First-principles data

| Compound | Space group | Theory | Result |
|---|---|---|---|
| Nb-V-Cr compound NbV$_5$Cr$_6$ | Immm, No. 71 | r²SCAN | E$_{form}$ 0.07 eV/atom |
| thallium copper protactinium sulfide (Tl$_2$Cu$_2$PaS$_4$) | C2/m, No. 12 | r²SCAN | total DOS at the Fermi energy calculated with SOC 0.31 per eV per atom |